DFT results

At the PBEsol on HSE06 geometries level, the model's 2 O atoms bonded to two Al and one Zn in the amorphous Al2O3 in a stack of amorphous Al2O3 on amorphous InGaZnO4 (remark: atoms' shifts narrowly missed their lab check; one small model of the interface; the band offset between the layers probably has the wrong sign) shows a mean initial-state O 1s core-level shift (CLS), referenced to the average BE inside the a-InGaZnO<sub>4</sub> of -0.69 eV, a min. initial-state O 1s CLS (vs. a-InGaZnO<sub>4</sub> interior average) of -0.80 eV and a maximum initial-state O 1s binding energy minus the corresponding average inside the amorphous InGaZnO<sub>4</sub> of -0.58 eV.

At the r²SCAN-D4//ωB97X-D3(BJ) level, H atom loss from gaseous InH<sub>3</sub>(OH<sub>2</sub>) to form InH<sub>2</sub>(OH<sub>2</sub>) (remark: not checked against measurements) shows a bond dissociation energy D_0 of 3.00 eV.

At the LAK level, Au<sub>4</sub>KSn<sub>6</sub> (Fddd) (r2SCAN-optimized geometry with lattice parameters a < b < c) shows an average Fermi velocity of 7.44 ×10⁵ m/s.

According to r²SCAN+rVV10//rev-vdW-DF2, the reaction Mo((CH3)3CN)2(N(CH3)2)2* → Mo((CH3)3CN)2(CH3NCH2)(N(CH3)2)* + H* on Mo(111) (remark: the same calculation in rev-vdW-DF2 missed its lab check) has an energy barrier for the surface reaction from the adsorbed initial state of 0.13 eV and a TS energy vs. gas-phase reactant of -5.46 eV.

According to transition-state theory on ωB97M-V//r²SCAN+rVV10, the reaction [C4H9S]* + MoO2Cl2 → Cl* + [C4H9S]MoO2Cl at a full inhibitor layer of butanethiol (bound by BuSH → C4H9S* + H*; 0.7 per nm²) on dried amorphous SiO<sub>2</sub> surface exposing strained Si sites (free OH density 1.4 nm⁻²) (in-plane cell area 1.45 nm², pressure of the gas 10 Pa) (remark: not checked against measurements; one patch of a glass that a learned potential made; the slab has a lower form; with estimated vibrations) has an Arrhenius activation energy E<sub>a</sub> with the adsorbed state as initial state, T = 400 °C of 1.10 eV, a decadic logarithm of the rate coefficient in s⁻¹ for reaction out of the adsorbed state at 400 °C of 3.6, a log10(k<sub>rev</sub>/s⁻¹) at 400 °C of 5.5 and a log10 of the reactive sticking coefficient at 400 °C of -8.4.

At the B2GP-PLYP-D3(BJ)//ωB97X-D3(BJ) level, gaseous ZnCl2(OMe2) (name: dichloro(dimethyl ether)zinc) (remark: not checked against measurements) shows a vertical ionisation energy (VIE) of 10.61 eV, an adiabatic ionization energy (AIE) of 10.03 eV, an adiabatic electron affinity (AEA) with the anion as a loose complex of fragments of 0.57 eV and a vertical detachment energy (VDE) of the anion as a loosely bound fragment complex of 2.56 eV.

According to DFT-PBEsol, the Σ25 (430)[001] symmetric tilt grain boundary in diamond-cubic Si (remark: not checked against measurements; may depend on the cell's size) has a separation energy of 2.55 J m⁻².

According to r²SCAN-D4//ωB97X-D3(BJ), the gas-phase ion-pair formation e⁻ + Mo(PhEt)(CO)3 → Mo(PhEt)(CO)2⁻ + CO⁺ + e⁻ (PhEt: ethylbenzene) (remark: not checked against measurements) has a 0 K thermochemical threshold energy of 14.98 eV.

According to ωB97M-V with measured sublimation enthalpies and rev-vdW-DF2's formation energy of the solid, Mo(PF<sub>3</sub>)<sub>6</sub>(g) + 2 SiH<sub>3</sub>N(CH<sub>3</sub>)<sub>2</sub>(g) → MoSi<sub>2</sub>(s) + 2 HN(CH<sub>3</sub>)<sub>2</sub>(g) + 6 PF<sub>3</sub>(g) + 2 H<sub>2</sub>(g) (remark: this method missed its lab check) has an enthalpy change of the reaction at 298 K of 1.19 eV.

At the ωB97M-V//r²SCAN+rVV10 level, the reaction RuCpEt(CO)2 → Ru(C5H5)Et(CO)* + CO (RuCpEt(CO)2 = dicarbonyl(cyclopentadienyl)(ethyl)ruthenium) at a full inhibitor layer of acetic acid (bound by AcOH + NH2* → C2H3O2* + NH3; 4.3 per nm²) on amorphous Si<sub>3</sub>N<sub>4</sub> film surface with NH<sub>2</sub> and NH site densities of 4.3 and 4.3 nm⁻², respectively (in-plane cell area 1.16 nm²) (remark: not checked against measurements; its edge-sharing tetrahedra may be unusually reactive; one patch of a glass that a learned potential made; the slab has a lower form) shows a final-state energy with products adsorbed, relative to reactants at infinite separation of 1.66 eV and a ΔE, separated reactants → separated products of 1.70 eV.

At the DFT-r2SCAN level, Pd on Ni's site in NiSi2 (Fm-3m) (remark: not checked against measurements) shows an isotropic elastic dipole (positive for lattice expansion) of 9.2 eV.

At the RPBE//rev-vdW-DF2 level, the breakup of surface-bound SiH<sub>2</sub>Cl<sub>2</sub> into an adsorbed SiH<sub>2</sub>Cl fragment and one chlorine adatom on the scandium/silicon-terminated (010) face of ScSi (c the shortest axis, b the longest) (remark: it probably has a faster way to split; no saddle was found on the path) shows an energy of the highest point on the proposed path relative to the adsorbed reactant of 0.00 eV and an energy of the highest point on the proposed path relative to the gas-phase reactant of -1.56 eV.

According to TASK on r²SCAN+rVV10 geometries, an orthorhombic (Pca2_1) ZrO<sub>2</sub>(001) ferroelectric capacitor with N-terminated MoN(0001) electrodes at zero bias (single-domain film of 8 cation layers, sharp interfaces, MoN (NiAs structure) strained to the film lattice, P relative to cubic fluorite) (remark: not checked against measurements; the electrode is strained by up to 7.6%; an electrode reconstructed) has an out-of-plane electric field in the film (negative when opposite to the polarization) of 9.5 MV/cm.

At the DFT-r2SCAN level, an O atom (bonded to 1 In, 1 Ga and 2 Zn; 2.93 Å from the defect) at interstitial H (charge +1; as a hydroxyl; nearest metals Zn at 2.4 Å, In at 2.6 Å, In at 2.9 Å, In at 3.1 Å and Ga at 3.2 Å) in low-density a-InGaZnO<sub>4</sub> (ρ = 5.24 g/cm³) (remark: not checked against measurements; a learned potential made the glass; without the cell's charged background, about 0.2 eV higher per unit of positive charge; with the core hole its sign may differ) shows an O 1s binding energy shift without final-state effects, relative to the O average in the defect-free film of 0.14 eV and an initial-state chemical shift of the O 1s XPS binding energy from the same atom's defect-free value of 0.11 eV.

According to r²SCAN with HSE06 band edges, an interstitial manganese atom in zincite (zinc oxide) (remark: a lower state may be missing; an unsure finite-size correction; such peaks were too low in GaN) has a luminescence band maximum for radiative capture of an electron by the defect with charge +3 of 0.84 eV.

At the PBEsol ΔSCF on r²SCAN geometries level, a W atom (bonded to 1 H at 1.86 Å, 2 O at 2.16 to 2.17 Å and 6 W at 2.66 to 3.41 Å; bonded to the added H; in the electrode's outer plane that the polarization points towards) at interstitial H (0.4 Å outside the electrode's outer plane that the polarization points towards) in a stack of orthorhombic Hf0.5Zr0.5O2 between W(001) electrodes with 6.0 more O per nm² (remark: atoms' shifts narrowly missed their lab check; one small model of the interface; the stack has a lower, rebuilt form) shows a XPS binding-energy shift of W 4f from the same atom's defect-free value of -0.02 eV, a W 4f chemical shift due to initial-state effects, relative to the same atom in the defect-free system of -0.09 eV and a final-state (screening) contribution to the W 4f binding energy shift relative to the same atom in the defect-free structure of 0.07 eV.

At the HISS level, a near-interface Si dangling bond with three C back-bonds at SiO<sub>2</sub>/4H-SiC(1-100) (0.4 Å into the 4H-SiC from interface 2, Fermi level at the VBM of 4H-SiC, against H2 molecules) (remark: one site in one model; not checked against measurements) shows a formation energy in charge state +1, referenced to the H-passivated site of -1.15 eV and a formation energy in charge state -1, referenced to the H-passivated site of 4.98 eV.

At the transition-state theory on r²SCAN+rVV10 with RPBE's prefactor level, a single Cu adatom on Co(0001) with Zn in a quarter of its top layer (remark: not checked against measurements; the added element's arrangement is assumed) shows a jump rate per path along the easiest diffusion direction at 25 °C of 1.1e+06 s⁻¹, a jump rate per path along the easiest diffusion direction at 100 °C of 2e+07 s⁻¹, a jump rate per path along the easiest diffusion direction at 250 °C of 5.2e+08 s⁻¹ and a jump rate per path along the easiest diffusion direction at 400 °C of 3.2e+09 s⁻¹.

At the scalar-relativistic CCSD(T) level, the Cu + Cs system (two neutral atoms in free space) (lowest state found, E(AB) − E(A) − E(B)) (remark: not checked against measurements) shows an interatomic potential energy U(r) at r = 0.3 Å of 9566.5 eV, an interatomic potential energy U(r) at r = 0.9 Å of 268.3 eV, an interatomic potential energy U(r) at r = 1 Å of 163.9 eV, an interatomic potential energy U(r) at r = 1.1 Å of 102.5 eV, an interatomic potential energy U(r) at r = 1.2 Å of 65.58 eV and an interatomic potential energy U(r) at r = 1.3 Å of 42.54 eV.

At the PBEsol at r²SCAN's lattice level, a carbon-on-silicon antisite in zinc-blende silicon carbide (3C phase, defect charge 0, point group Td) shows an average distance between the defect C atom and 4 neighboring C atoms of 1.661 angstrom.

At the DFT-r2SCAN level, Se solute atom at an Ir lattice site, coherent TB on (111), in iridium (Ir) (Fm-3m) (remark: this method missed its lab check; a lower structure may be missing) shows a change in fault energy per 1% of sites, estimated for a dilute random solid solution of -13.4 mJ/m².

At the PBE0-D3(BJ) level, the gas-phase reaction [HfF4]2 → 2 HfF4 (remark: not checked against measurements) shows a dissociation enthalpy at 298 K of 85.4 kJ mol⁻¹ and a ΔS<sub>rxn</sub> at 298 K and 1 bar of 149 J/(mol K).

At the ωB97M-V//ωB97X-D3(BJ) level, the gas-phase dissociation MoMe6 → MoMe5 + CH3 (remark: not checked against measurements) shows a bond dissociation energy D_0 of 0.91 eV.

At the optB88-vdW//r²SCAN+rVV10 level, the reaction Ge-H* + AsH3 → Ge-AsH2* + H2 on Si<sub>0.5</sub>Ge<sub>0.5</sub>(100)-2×1 surface with one hydrogen atom bonded to each end of every dimer (in-plane cell area 1.22 nm²) (remark: not checked against measurements; one random arrangement of the alloy) shows a final-state energy with products adsorbed, relative to reactants at infinite separation of -0.67 eV, a ΔE, separated reactants → separated products of -0.61 eV and an energy of desorption of the volatile product of 0.05 eV.

At the optB88-vdW//rev-vdW-DF2 level, W(OH)F<sub>4</sub>* → WF<sub>4</sub>* + OH* on Si-terminated tetragonal WSi<sub>2</sub>(112) (remark: this method puts whole depositions too far uphill) shows a reaction energy for separately adsorbed reactants and products of -0.22 eV.

According to ωB97M-V//ωB97X-D3(BJ), the dissociation of gaseous CH3CHFCH3⁺ into CH3CHFCH2 and H⁺ (parent molecule: 2-fluoropropane) (remark: not checked against measurements) has an energy change on dissociation at 0 K of 7.05 eV.

At the ωB97M-V without VV10//ωB97X-D3(BJ) level, gaseous BMe(OH) (name: hydroxo(methyl)boron) (remark: not checked against measurements) shows an isotropic static electronic polarizability of 5.81 Å3.

At the harmonic transition-state theory on r²SCAN+rVV10//rev-vdW-DF2 level, the reaction Ni(iPr-amd)* → Ni(CH3CH(CH3)NC(CH2)NCH(CH3)CH3)* + H* on Ni/Si-terminated NiSi(111) (iPr-amd: N,N'-diisopropylacetamidinate) (remark: the same calculation in rev-vdW-DF2 missed its lab check on barriers) shows a log10 of the forward rate constant in s⁻¹ at 200 °C of -2.8, a log10 of the forward rate constant in s⁻¹ at 300 °C of -0.2, a log10 of the forward rate constant in s⁻¹ at 400 °C of 1.7 and a log10 k<sub>b</sub> (s⁻¹ per site, unit coverages) at 300 °C of -0.9.

According to HSE06 (as a correction to r²SCAN forces), zinc-blende boron phosphide has an a-axis lattice constant of 4.516 angstrom. Experimentally, it has a = 4.538 Å (sphalerite, 298 K, low-temperature form).

At the r²SCAN+rVV10 level, wurtzite GaN with Ca on 4.17% of the cation sites and Zr on 4.17% of the cation sites (stress-free, one quasi-random Ga44Ca2Zr2N48 cell, single domain) (remark: not checked against measurements) shows an e<sub>33</sub> of 1.02 C m⁻², an e<sub>31</sub> of -0.47 C m⁻², an e<sub>15</sub> of -0.32 C m⁻² and an effective piezoelectric stress coefficient e<sub>31</sub>,f of a clamped film of -0.79 C m⁻².

According to PBE0-D3(BJ)/SMD//B3LYP-D4 with no outer waters, the aqueous conversion of [Ru(C6H5O7)(H2O)3] (octahedral, doublet, ligand bound by 1 alcohol O and 2 carboxyl O, protonated at carboxyl O) to [Ru(C6H6O7)(OH)(H2O)3] (octahedral, doublet, ligand bound by 1 alcohol O and 1 carboxyl O, protonated at carboxyl O ×2) (balanced by liquid water; ligand, in any protonation state: citrate) (remark: not checked against measurements) has a ΔG° at 25 °C of 25.9 kJ mol⁻¹.

According to scalar-relativistic r²SCAN, the Ca + Te system (two neutral atoms in free space) (lowest-energy state found, ratio of the interatomic potential to the unscreened nuclear repulsion) (remark: not checked against measurements) has a screening function χ at an internuclear separation of 2 Å of 0.000224, a screening function χ at an internuclear separation of 2.2 Å of -0.000199 and a screening function χ at an internuclear separation of 2.4 Å of -0.000435.